Simulation summary

HISS run on ZrPt2S2Te4 (space group P3m1, #156), +1.5% equibiaxial strain in (0001) finished: calculated Eg = 0.00 eV
DFT-r2SCAN run on Sc2HfO4 (space group Cmmm) finished: frequency of the lowest Γ-point optical mode (negative values denote imaginary frequencies) = 121.1 cm^-1
PET-MAD-S 1.6 (machine-learned potential) run on ScCuPb (space group F-43m, #216) finished: speed of sound (longitudinal, polycrystalline) = 4.033 km/s, polycrystalline transverse sound velocity = 2.295 km/s, θD^el = 276.1 K
PET-MAD-S 1.6 (machine-learned potential) run on MgAg2SiTe4 (space group I-4, #82) finished: ΔEf = -0.35 eV per atom
PBEsol+D3(BJ) run on Ca6MgCd3In2 (space group I4mm) finished: average DOS within approximately ±0.4 eV of the Fermi level = 0.619 states/eV per atom
DFT-r2SCAN run on Hf2Ga (space group I4/mcm) finished: phonon-limited basal-plane resistivity at 300 K = 55.96 μΩ cm, phonon contribution to the c-axis resistivity at 300 K = 21.36 μΩ cm, e-ph coupling constant = 0.541, electron mean free path λ (300 K) = 3.504 nm
HISS run on TiHfGaAl (space group Pmmm, #47) (remark: without LO-TO splitting) finished: highest-frequency Γ mode without LO–TO splitting = 322 cm^-1
DFT-HSE06 run on Ta3Pt4Cu (space group Pmmm, #47), at the lattice parameters of Ta3Ru4Cu (remark: without LO-TO splitting) finished: highest-frequency Γ mode without LO–TO splitting = 263 cm^-1
DFT-r2SCAN run on Cu2HgGeS2Te2 (space group C2), +2% biaxial strain in the (010) plane finished: volume = 24.4 Å^3/atom
DFT-r2SCAN run on Ti2PdFeZn2In2 (space group P-4m2, #115) (remark: doubtful) finished: ΔEf = -0.24 eV per atom
AFQMC run on Al2CO (aluminum monoxycarbide) (space group P-4m2, #115) finished: cohesive energy Ec = 5.799 eV per atom
DFT-r2SCAN run on HfThCl8 (space group I-4m2) finished: unit-cell edge length a = 8.234 Å, lattice constant c = 7.450 Å, ρ = 4.564 g/cm3, average nearest-neighbor distance ⟨dNN⟩ = 2.597 Å, distance from hafnium to the closest atom in its first coordination shell = 2.505 Å, longest Hf bond length in the first coordination shell = 2.772 Å